Calculated properties

hafnium zirconium tin sulfide (Hf2Zr2SnS10) [C2/m, monoclinic] | HISS | electron effective mass: 0.63 m_e